Calculated properties

ordered CoGe₀.₅Si₀.₅(100) slab [P2₁, #4], 9.1 Å thick | PBE | WF: 4.50 eV
NbVN₂(11-20) slab [P3m1, #156], 7.8 Å thick | PBE | WF: 3.88 eV